Calculations on an O atom (neighbours Ga at 1.81 Å (which has 4 O), In at 2.05 Å (6 O), In at 2.08 Å (6 O); 3.52 Å from the defect) at an O vacancy (charge +2; the missing O was bonded to 2 In and 1 Ga; nearest metals Ga at 1.9 Å, In at 2.5 Å, In at 2.8 Å, In at 3.2 Å and In at 3.6 Å) in amorphous In-Ga oxide (In:Ga = 2:1) with HSE06 on r2SCAN geometries (remark: such values missed their lab check; a learned potential made the glass; includes a lasting rearrangement of the glass) yield a C_Q(¹⁷O) of 4.81 MHz and a ηQ of 0.15.
With LAK on r2SCAN geometries, we obtain for an O atom (bonded to 4 In at 2.11 to 2.23 Å) in amorphous In-Ga mixed oxide with a molar In-to-Ga ratio of 3:1 (no defects, quench #6) (remark: such values missed their lab check; a learned potential made the glass) a C_Q(¹⁷O) of 2.37 MHz.
Calculations on an O atom (bonded to 2 Ga at 1.80 to 1.86 Å) in amorphous oxide with a metal composition of In:Ga:Zn = 2:3:1 (no defects, quench #4) with r2SCAN with semicore states (remark: such values missed their lab check; a learned potential made the glass) yield a C_Q(¹⁷O) of -5.18 MHz.
With HSE06 on r2SCAN geometries, we obtain for an O atom (of a hydroxyl; neighbours Ga at 1.86 Å (which has 4 O), Ga at 1.95 Å (5 O); H at 1.009 Å; 1.01 Å from the defect) at an O vacancy holding two H (charge +2; as one H on metal and a hydroxyl; the missing O was bonded to 3 Ga; nearest metals Ga at 1.7 Å, Ga at 2.1 Å, Ga at 2.9 Å, Ga at 3.3 Å and Ga at 3.4 Å) in am-Ga2O3 (remark: such values missed their lab check; a learned potential made the glass) a C_Q(¹⁷O) of 5.44 MHz and a ηQ of 0.55.
With LAK on r2SCAN geometries, we obtain for an O atom (bonded to 2 Ga and 1 Zn at 1.84 to 1.91 Å) in amorphous Ga-Zn mixed oxide with a molar Ga-to-Zn ratio of 1:2 (no defects, quench #4) (remark: such values missed their lab check; a learned potential made the glass) a C_Q(¹⁷O) of 3.47 MHz.
With r2SCAN, we obtain for an O atom (bonded to 1 In, 2 Ga and 1 Zn; 3.34 Å from the defect) at interstitial H (charge -1; as H on metal; nearest metals Zn at 1.7 Å, In at 1.9 Å, Zn at 2.9 Å, Zn at 3.4 Å and Ga at 3.5 Å) in amorphous oxide with a metal composition of In:Ga:Zn = 2:1:3 (remark: such values missed their lab check; a learned potential made the glass; usually not the lowest form at this charge; includes a lasting rearrangement of the glass) a C_Q(¹⁷O) of 2.59 MHz and a ηQ of 0.81.
With HSE06 on r2SCAN geometries, we obtain for an O atom (bonded to 1 In and 3 Ga; 2.52 Å from the defect) at an O vacancy holding two H (charge +2; as one H on metal and a hydroxyl; the missing O was bonded to 1 In and 2 Ga; nearest metals Ga at 1.9 Å, In at 2.2 Å, Ga at 2.5 Å, Ga at 2.8 Å and Ga at 3.6 Å) in amorphous In-Ga mixed oxide with a molar In-to-Ga ratio of 1:2 (remark: such values missed their lab check; a learned potential made the glass; the sign means little, as η is near 1) a C_Q(¹⁷O) of 1.81 MHz.
With r2SCAN, we obtain for an O atom (bonded to 1 In and 3 Zn; 3.63 Å from the defect) at an O vacancy (charge 0; the missing O was bonded to 1 In and 3 Zn; nearest metals Zn at 1.7 Å, Zn at 1.8 Å, In at 2.2 Å, Zn at 2.7 Å and In at 3.0 Å) in amorphous In-Zn mixed oxide with a molar In-to-Zn ratio of 1:2 (remark: such values missed their lab check; a learned potential made the glass; it may ionize in a larger cell; includes a lasting rearrangement of the glass) a C_Q(¹⁷O) of 2.20 MHz and a ηQ of 0.33.
With HSE06 on r2SCAN geometries, we obtain for an O atom (bonded to 2 In and 2 Zn; 3.29 Å from the defect) at an O vacancy holding one H (charge -1; as H on metal; the missing O was bonded to 2 In and 2 Zn; nearest metals Zn at 1.8 Å, In at 1.8 Å, Zn at 2.3 Å, In at 2.3 Å and Zn at 3.3 Å) in amorphous In-Zn mixed oxide with a molar In-to-Zn ratio of 2:1 (remark: such values missed their lab check; a learned potential made the glass; the structure isn't a minimum in HSE06; it may ionize in a larger cell; metals trap two of the electrons, and in HSE06 such forms are almost never as stable as charge +1; the sign means little, as η is near 1) a C_Q(¹⁷O) of 1.21 MHz.
With LAK on r2SCAN geometries, we obtain for an O atom (bonded to 3 In at 2.03 to 2.09 Å) in amorphous In2O3 (defect-free, quenched sample 6) (remark: such values missed their lab check; a learned potential made the glass) a C_Q(¹⁷O) of 4.57 MHz.
With r2SCAN with semicore states, we obtain for an O atom (bonded to 3 Ga at 1.83 to 1.91 Å) in amorphous Ga-Zn oxide (Ga:Zn = 5:1) (defect-free, quenched sample 8) (remark: such values missed their lab check; a learned potential made the glass) a C_Q(¹⁷O) of 5.47 MHz.
Calculations on an O atom (bonded to 1 In and 2 Ga; 3.15 Å from the defect) at an O vacancy holding one H (charge -1; as H on metal; the missing O was bonded to 2 Ga; nearest metals Ga at 1.9 Å, Ga at 2.3 Å, Zn at 2.6 Å, Ga at 2.9 Å and Zn at 3.0 Å) in amorphous oxide with a metal composition of In:Ga:Zn = 1:4:1 with HSE06 on r2SCAN geometries (remark: such values missed their lab check; a learned potential made the glass; metals trap two of the electrons, and in HSE06 such forms are almost never as stable as charge +1) yield a C_Q(¹⁷O) of 5.41 MHz.
With LAK on r2SCAN geometries, we obtain for an O atom (bonded to 3 Ga; 3.72 Å from the defect) at interstitial H (charge +1; as a hydroxyl; nearest metals Ga at 2.4 Å, Zn at 2.5 Å, Ga at 2.6 Å, Ga at 3.0 Å and Ga at 3.1 Å) in amorphous Ga-Zn mixed oxide with a molar Ga-to-Zn ratio of 2:1 (remark: such values missed their lab check; a learned potential made the glass) a C_Q(¹⁷O) of 5.77 MHz.
With LAK on r2SCAN geometries, we obtain for an O atom (bonded to 2 In and 2 Zn at 1.88 to 2.17 Å) in amorphous In-Zn oxide (In:Zn = 1:5) (defect-free, quenched sample 3) (remark: such values missed their lab check; a learned potential made the glass) a C_Q(¹⁷O) of -1.85 MHz.
Calculations on an O atom (neighbours Zn at 1.94 Å (which has 3 O), Zn at 1.97 Å (4 O), Zn at 1.99 Å (3 O), Zn at 2.03 Å (4 O); 2.61 Å from the defect) at an O vacancy (charge 0; the missing O was bonded to 2 In and 2 Zn; nearest metals In at 1.7 Å, Zn at 1.7 Å, In at 2.4 Å, Zn at 2.7 Å and Zn at 3.1 Å) in amorphous In-Ga-Zn oxide (In:Ga:Zn = 5:1:6) with r2SCAN (remark: such values missed their lab check; a learned potential made the glass) yield a C_Q(¹⁷O) of -2.16 MHz and a ηQ of 0.71.
With LAK on r2SCAN geometries, we obtain for an O atom (bonded to 3 In and 1 Ga at 1.97 to 2.24 Å) in amorphous In-Ga-Zn oxide (In:Ga:Zn = 1:2:1) (defect-free, quenched sample 8) (remark: such values missed their lab check; a learned potential made the glass) a C_Q(¹⁷O) of 2.00 MHz.
With LAK on r2SCAN geometries, we obtain for an O atom (bonded to 1 Ga and 2 Zn at 1.77 to 1.93 Å) in amorphous In-Ga-Zn oxide (In:Ga:Zn = 1:3:6) (defect-free, quenched sample 6) (remark: such values missed their lab check; a learned potential made the glass) a C_Q(¹⁷O) of 4.21 MHz.
With r2SCAN, we obtain for an O atom (bonded to 2 Ga and 1 Zn; 3.37 Å from the defect) at an O vacancy (charge +2; the missing O was bonded to 1 Ga and 2 Zn; nearest metals Zn at 2.2 Å, Ga at 2.7 Å, Zn at 2.8 Å, Zn at 3.0 Å and Ga at 3.5 Å) in amorphous InGaZnO4 generated with a cooling rate of 3 K/ps (remark: such values missed their lab check; a learned potential made the glass; includes a lasting rearrangement of the glass) a C_Q(¹⁷O) of 3.73 MHz and a ηQ of 0.38.
With LAK on r2SCAN geometries, we obtain for an O atom (of a hydroxyl; neighbours Ga at 1.99 Å (which has 5 O), In at 2.25 Å (6 O), In at 2.28 Å (6 O); H at 1.008 Å; 1.01 Å from the defect) at interstitial H (charge +1; as a hydroxyl; nearest metals In at 2.6 Å, In at 2.6 Å, Ga at 2.6 Å, Ga at 2.7 Å and In at 3.0 Å) in amorphous In-Ga-Zn oxide (In:Ga:Zn = 3:2:1) (remark: such values missed their lab check; a learned potential made the glass) a C_Q(¹⁷O) of -4.48 MHz and a ηQ of 0.65.
Calculations on an O atom (of a hydroxyl; neighbours Zn at 1.99 Å (which has 4 O), Zn at 2.03 Å (4 O), Zn at 2.10 Å (4 O); H at 1.007 Å; 1.01 Å from the defect) at interstitial H (charge -1; as a hydroxyl; nearest metals Zn at 2.4 Å, Zn at 2.4 Å, Zn at 2.5 Å, Zn at 2.6 Å and Ga at 2.7 Å) in amorphous Ga-Zn oxide (Ga:Zn = 1:1) with LAK on r2SCAN geometries (remark: such values missed their lab check; a learned potential made the glass; metals trap two of the electrons; includes a lasting rearrangement of the glass) yield a C_Q(¹⁷O) of -3.54 MHz and a ηQ of 0.26.
With HSE06 on r2SCAN geometries, we obtain for an O atom (bonded to 1 Ga and 2 Zn; 2.87 Å from the defect) at an O vacancy (charge +2; the missing O was bonded to 2 Ga and 1 Zn; nearest metals Ga at 2.1 Å, Zn at 2.6 Å, Zn at 3.0 Å, Ga at 3.3 Å and Zn at 3.4 Å) in amorphous Ga-Zn mixed oxide with a molar Ga-to-Zn ratio of 1:5 (remark: such values missed their lab check; a learned potential made the glass) a C_Q(¹⁷O) of 5.84 MHz.
With LAK on r2SCAN geometries, we obtain for an O atom (bonded to 3 In and 1 Zn at 2.06 to 2.22 Å) in amorphous oxide with a metal composition of In:Ga:Zn = 4:1:1 (no defects, quench #5) (remark: such values missed their lab check; a learned potential made the glass) a C_Q(¹⁷O) of 2.53 MHz.
Calculations on an O atom (bonded to 1 In, 1 Ga and 1 Zn; 3.11 Å from the defect) at interstitial H (charge -1; as H on metal; nearest metals Zn at 1.6 Å, Zn at 1.7 Å, Ga at 3.0 Å, Ga at 3.1 Å and Zn at 3.6 Å) in amorphous In-Ga-Zn oxide (In:Ga:Zn = 1:1:4) with HSE06 on r2SCAN geometries (remark: such values missed their lab check; a learned potential made the glass; usually not the lowest form at this charge) yield a C_Q(¹⁷O) of 5.91 MHz.
With r2SCAN, we obtain for an O atom (bonded to 3 Ga; to 1 In and 2 Ga without the defect; 2.00 Å from the defect) at an O vacancy with one H 3.0 Å away (charge -1; as H on metal; the missing O was bonded to 3 Ga; the metals nearest to the vacant site are Ga at 1.4 Å, Ga at 1.7 Å, Ga at 2.2 Å, Ga at 3.5 Å and Ga at 3.5 Å) in amorphous In-Ga mixed oxide with a molar In-to-Ga ratio of 1:5 (remark: such values missed their lab check; a learned potential made the glass; metals trap two of the electrons, and in HSE06 such forms are almost never as stable as charge +1; includes a lasting rearrangement of the glass; the sign means little, as η is near 1) a C_Q(¹⁷O) of 4.30 MHz and a ηQ of 0.95.